Task: estimate the vdW-DF-cx result for SrGaTaSe5 (C2/c).
Answer: ΔE_f -0.96 eV per atom

Task: estimate the DFT-r2SCAN result for Pt2ZrSc3 (P4/mmm, #123).
Answer: mean atomic volume 19.6 Å^3/atom

Task: estimate the MACE-MPA-0 (machine-learned potential) result for SnB2TiO6 (R-3).
Answer: arithmetic mean of the Voigt and Reuss shear moduli 44.39 GPa, VRH Young's modulus 117.8 GPa, elastic stiffness c11 254.1 GPa, elastic stiffness c12 90.73 GPa, elastic stiffness c13 78.00 GPa and elastic stiffness c33 112.8 GPa

Task: estimate the PET-OMat-S (machine-learned potential) result for CuPd2Co2 (I4mm, #107).
Answer: incompressibility 167 GPa